At the r2SCAN+U level, orthorhombic KCr2F6 (I212121, no. 24) shows a formation energy per atom of -2.87 eV atom⁻¹.